formula	symmetry	method	formation energy [eV per atom]
Zr2AgCuSi4	P-4m2	DFT-LDA	-0.50